formula, case, theory, remark, result
amorphous SiO2 surface at a coverage of 4.1 Si-CH3 groups per nm², "O atom (in C2H4O; bonded to C, and to Si of the surface) of reacted MeCHO (turned into C3H7O (with CH3 from the slab, on Si)), adsorbed at a surface density of 0.69 × 10¹⁴ per cm²", HSE06 ΔSCF on r2SCAN+rVV10 geometries, "not checked against measurements; one small patch, and a learned potential made the glass; other products may be lower", core-level O 1s binding-energy shift (relative to O bonded to C in gaseous MeCHO) -1.69 eV
low-density amorphous structure of InGaZnO4 at 4.75 grams per cubic centimetre, hydroxyl's O at interstitial H (charge +1), r2SCAN ΔSCF, "a learned potential made the glass; without the cell's charged background, about 0.2 eV higher per unit of positive charge; some sites aren't minima in HSE06; some sites include a lasting rearrangement of the glass", "O 1s core-level binding energy shift relative to the O average in the defect-free film, averaged over the 3 sites bonded to 2 In and 1 Zn 1.58 eV; O 1s XPS binding-energy shift from the element's average in the defect-free film (mean over the 3 sites 3-fold coordinated by In) 1.87 eV; O 1s core-level binding energy shift relative to the O average in the defect-free film, averaged over the 3 sites bonded to 1 In and 1 Ga 1.90 eV; O 1s XPS binding-energy shift from the element's average in the defect-free film (mean over the 3 sites with a bonding environment of 1 In, 1 Ga and 1 Zn) 1.96 eV; O 1s core-level binding energy shift relative to the O average in the defect-free film, averaged over the 7 sites bonded to 1 In and 2 Zn 1.57 eV"